amorphous Si$_{40}$O$_{40}$N$_{18}$C$_{10}$H$_{14}$ cell representing SiOCN with 11 at.% H, one NH3 molecule, at one cell's bottleneck, in a ring of 8 Si, 1 C, 2 N and 5 O atoms, centred 2.03 Å from the nearest atom of the undisturbed glass, closest contact H to H 2.07 Å, at the transition state
functional: r2SCAN+rVV10
remark: the glass is a bond-switching model
highest harmonic frequency of the guest (host atoms fixed): 3590 cm-1
2nd largest harmonic wavenumber of the guest species with the host immobilized: 3580 cm-1
3rd largest harmonic wavenumber of the guest species with the host immobilized: 3470 cm-1
harmonic wavenumber ν̃ of the 4th highest guest mode in a rigid glass matrix: 1670 cm-1
harmonic wavenumber ν̃ of the 5th highest guest mode in a rigid glass matrix: 1640 cm-1
harmonic wavenumber ν̃ of the 6th highest guest mode in a rigid glass matrix: 1090 cm-1

organosilicate glass (SiCOH) with two methyl groups to three Si (modelled as Si27C18O45H54), one Kr atom, at one cell's bottleneck, centred 2.53 Å from the nearest atom of the undisturbed glass, closest contact Kr to H 2.77 Å, at the transition state
functional: r2SCAN+rVV10
remark: the glass is a bond-switching model
highest harmonic frequency of the guest (host atoms fixed): 110 cm-1
2nd largest harmonic wavenumber of the guest species with the host immobilized: 70 cm-1

non-crystalline SiO$_2$, one Xe atom, guest at the saddle point in one glass model's migration bottleneck, inside a ring with 9 Si and 9 O members, centred 2.21 Å from the nearest atom before gas insertion, tightest contact Xe to O 2.81 Å
functional: r2SCAN+rVV10
remark: a learned potential made the glass
highest harmonic frequency of the guest (host atoms fixed): 170 cm-1
2nd largest harmonic wavenumber of the guest species with the host immobilized: 80 cm-1

amorphous SiN:H network in which H makes up 20% of the atoms (Si$_{44}$N$_{62}$H$_{26}$ cell), one triplet O2 molecule, bottleneck in one amorphous cell, ringed by 8 Si and 8 N atoms, centred 1.37 Å from the closest atom of the unperturbed matrix, shortest contact d(O–H) = 1.90 Å, at the TS
functional: r2SCAN+rVV10
remark: the glass is a bond-switching model; the search can miss sites where the gas takes an electron or reacts; for the intact gas, which may also react with the glass
highest harmonic frequency of the guest (host atoms fixed): 1470 cm-1
2nd largest harmonic wavenumber of the guest species with the host immobilized: 360 cm-1
3rd largest harmonic wavenumber of the guest species with the host immobilized: 290 cm-1
harmonic wavenumber ν̃ of the 4th highest guest mode in a rigid glass matrix: 220 cm-1
harmonic wavenumber ν̃ of the 5th highest guest mode in a rigid glass matrix: 200 cm-1

Si$_{32}$P$_4$O$_{74}$ supercell representing PSG with Si/P = 8, one N2 molecule, diffusion-path bottleneck for a single cell, surrounding ring of 8 Si, 2 P and 10 O, nearest atom of the undisturbed glass 2.22 Å from the centre, closest gas–glass pair N–O at 2.73 Å, evaluated at the transition state
functional: r2SCAN+rVV10
remark: the glass is a bond-switching model
highest harmonic frequency of the guest (host atoms fixed): 2490 cm-1
2nd largest harmonic wavenumber of the guest species with the host immobilized: 230 cm-1
3rd largest harmonic wavenumber of the guest species with the host immobilized: 200 cm-1
harmonic wavenumber ν̃ of the 4th highest guest mode in a rigid glass matrix: 180 cm-1
harmonic wavenumber ν̃ of the 5th highest guest mode in a rigid glass matrix: 160 cm-1

silicon oxycarbide (amorphous, 9 at% C, 0 at% H, model formula Si$_{42}$C$_{10}$O$_{64}$), one CO2 molecule, static geometry at the minimum-energy site of one simulation cell, centre 2.97 Å from the closest atom of the guest-free glass, closest contact O···O = 2.96 Å
functional: r2SCAN+rVV10
remark: the glass is a bond-switching model; for the intact gas, which may also react with the glass
highest harmonic frequency of the guest (host atoms fixed): 2410 cm-1
2nd largest harmonic wavenumber of the guest species with the host immobilized: 1350 cm-1
3rd largest harmonic wavenumber of the guest species with the host immobilized: 640 cm-1
harmonic wavenumber ν̃ of the 4th highest guest mode in a rigid glass matrix: 640 cm-1
harmonic wavenumber ν̃ of the 5th highest guest mode in a rigid glass matrix: 120 cm-1
harmonic wavenumber ν̃ of the 6th highest guest mode in a rigid glass matrix: 90 cm-1

non-crystalline Si$_4$O$_5$N$_2$, one H2O molecule, diffusion-path bottleneck for a single cell, surrounding ring of 8 Si, 4 N and 4 O, nearest atom of the undisturbed glass 1.59 Å from the centre, closest gas–glass pair H–O at 1.38 Å, evaluated at the transition state
functional: r2SCAN+rVV10
remark: a learned potential made the glass; for the intact gas, which may also react with the glass
harmonic wavenumber ν̃ of the 7th highest guest mode in a rigid glass matrix: 610 cm-1
harmonic wavenumber ν̃ of the 8th highest guest mode in a rigid glass matrix: 460 cm-1

hydrogenated amorphous carbon (a-C:H) with 36% H (modelled as C96H54), one Ne atom, at one cell's lowest site, centred 2.38 Å from the nearest atom of the undisturbed glass, closest contact Ne to H 2.43 Å, at rest
functional: r2SCAN+rVV10
remark: the glass is a bond-switching model
highest harmonic frequency of the guest (host atoms fixed): 160 cm-1
2nd largest harmonic wavenumber of the guest species with the host immobilized: 90 cm-1
3rd largest harmonic wavenumber of the guest species with the host immobilized: 60 cm-1

organosilicate glass (SiCOH) with CH2 as a quarter of its bridges (modelled as Si32C16O48H32), one He atom, at one cell's lowest site, centred 2.79 Å from the nearest atom of the undisturbed glass, closest contact He to H 2.80 Å, at rest
functional: r2SCAN+rVV10
remark: the glass is a bond-switching model
highest harmonic frequency of the guest (host atoms fixed): 90 cm-1
2nd largest harmonic wavenumber of the guest species with the host immobilized: 60 cm-1

hydrogenated amorphous silicon carbonitride (SiCN:H) with 21% H (modelled as Si46N32C26H28), one CH4 molecule, at one cell's bottleneck, in a ring of 7 Si, 5 C and 2 N atoms, centred 1.33 Å from the nearest atom of the undisturbed glass, closest contact H to H 1.50 Å, at the transition state
functional: r2SCAN+rVV10
remark: the glass is a bond-switching model; bonds of the glass change; for the intact gas, which may also react with the glass
highest harmonic frequency of the guest (host atoms fixed): 3300 cm-1
2nd largest harmonic wavenumber of the guest species with the host immobilized: 3260 cm-1
3rd largest harmonic wavenumber of the guest species with the host immobilized: 3190 cm-1
harmonic wavenumber ν̃ of the 4th highest guest mode in a rigid glass matrix: 3060 cm-1
harmonic wavenumber ν̃ of the 5th highest guest mode in a rigid glass matrix: 1610 cm-1
harmonic wavenumber ν̃ of the 6th highest guest mode in a rigid glass matrix: 1580 cm-1

SiO$_2$ (amorphous, Si:OH = 6:1, model formula Si$_{36}$O$_{75}$H$_6$), one CH4 molecule, lowest-energy interstitial site of one cell, centre 3.13 Å from the nearest pristine host atom, shortest contact with the host H···O 2.43 Å, static configuration
functional: r2SCAN+rVV10
remark: the glass is a bond-switching model
harmonic wavenumber ν̃ of the 7th highest guest mode in a rigid glass matrix: 1320 cm-1
harmonic wavenumber ν̃ of the 8th highest guest mode in a rigid glass matrix: 1320 cm-1
harmonic wavenumber ν̃ of the 9th highest guest mode in a rigid glass matrix: 1310 cm-1
harmonic wavenumber ν̃ of the 10th highest guest mode in a rigid glass matrix: 250 cm-1
harmonic wavenumber ν̃ of the 11th highest guest mode in a rigid glass matrix: 220 cm-1
harmonic wavenumber ν̃ of the 12th highest guest mode in a rigid glass matrix: 180 cm-1

a-SiC:H (42 at.% H, Si$_{40}$C$_{44}$H$_{60}$), one H2O molecule, saddle point at one cell's diffusion bottleneck, centred 1.56 Å from the closest atom of the pristine glass, with a shortest contact of 1.37 Å (H–H)
functional: r2SCAN+rVV10
remark: the glass is a bond-switching model
highest harmonic frequency of the guest (host atoms fixed): 3790 cm-1
2nd largest harmonic wavenumber of the guest species with the host immobilized: 3510 cm-1
3rd largest harmonic wavenumber of the guest species with the host immobilized: 1570 cm-1
harmonic wavenumber ν̃ of the 4th highest guest mode in a rigid glass matrix: 590 cm-1
harmonic wavenumber ν̃ of the 5th highest guest mode in a rigid glass matrix: 360 cm-1
harmonic wavenumber ν̃ of the 6th highest guest mode in a rigid glass matrix: 340 cm-1

BPSG dielectric containing three boron and two phosphorus atoms per 14 silicon atoms (represented by Si$_{28}$B$_6$P$_4$O$_{75}$), one HF molecule, transition state with closest guest–host pair H···O at 2.35 Å, in one cell's bottleneck centred 2.22 Å from the nearest atom of the glass without the guest
functional: r2SCAN+rVV10
remark: the glass is a bond-switching model; for the intact gas, which may also react with the glass
highest harmonic frequency of the guest (host atoms fixed): 3980 cm-1
2nd largest harmonic wavenumber of the guest species with the host immobilized: 380 cm-1
3rd largest harmonic wavenumber of the guest species with the host immobilized: 180 cm-1
harmonic wavenumber ν̃ of the 4th highest guest mode in a rigid glass matrix: 120 cm-1
harmonic wavenumber ν̃ of the 5th highest guest mode in a rigid glass matrix: 70 cm-1

non-crystalline HfSiO$_4$, one Kr atom, diffusion-path bottleneck for a single cell, surrounding ring of 1 Hf, 5 Si and 6 O, nearest atom of the undisturbed glass 1.86 Å from the centre, closest gas–glass pair Kr–O at 2.58 Å, evaluated at the transition state
functional: r2SCAN+rVV10
remark: a learned potential made the glass
highest harmonic frequency of the guest (host atoms fixed): 230 cm-1
2nd largest harmonic wavenumber of the guest species with the host immobilized: 130 cm-1

OSG network (SiCOH) of composition Si$_{30}$C$_{10}$O$_{55}$H$_{30}$ with a third as many CH3 groups as silicon atoms, one CH4 molecule, saddle point at one cell's diffusion bottleneck, centred 1.74 Å from the closest atom of the pristine glass, with a shortest contact of 2.02 Å (H–H)
functional: r2SCAN+rVV10
remark: the glass is a bond-switching model
harmonic wavenumber ν̃ of the 7th highest guest mode in a rigid glass matrix: 1330 cm-1
harmonic wavenumber ν̃ of the 8th highest guest mode in a rigid glass matrix: 1320 cm-1
harmonic wavenumber ν̃ of the 9th highest guest mode in a rigid glass matrix: 1310 cm-1
harmonic wavenumber ν̃ of the 10th highest guest mode in a rigid glass matrix: 280 cm-1
harmonic wavenumber ν̃ of the 11th highest guest mode in a rigid glass matrix: 220 cm-1
harmonic wavenumber ν̃ of the 12th highest guest mode in a rigid glass matrix: 190 cm-1

non-crystalline Zr$_2$Al$_2$O$_7$, one H2O molecule, lowest-energy interstitial site of one cell, centre 2.08 Å from the nearest pristine host atom, shortest contact with the host H···O 1.44 Å, static configuration
functional: r2SCAN+rVV10
remark: a learned potential made the glass; for the intact gas, which may also react with the glass
harmonic wavenumber ν̃ of the 7th highest guest mode in a rigid glass matrix: 460 cm-1
harmonic wavenumber ν̃ of the 8th highest guest mode in a rigid glass matrix: 400 cm-1
harmonic wavenumber ν̃ of the 9th highest guest mode in a rigid glass matrix: 320 cm-1